Simulation summary

Within r²SCAN ΔSCF, the vacancy-Mg pair (Va(O)–Mg(Al)) in sapphire (Al2O3) (charge -1, atom: Al with 5 O at 1.88 to 2.08 Å, 1.7 Å from the defect) (remark: such values missed their lab check, which had only other elements) is found to have a core-level Al 2p binding-energy shift (relative to the perfect crystal) of -1.11 eV, an initial-state part of the Al 2p shift (relative to the perfect crystal) of -0.51 eV and a final-state (screening) part of the Al 2p shift (relative to the perfect crystal) of -0.60 eV.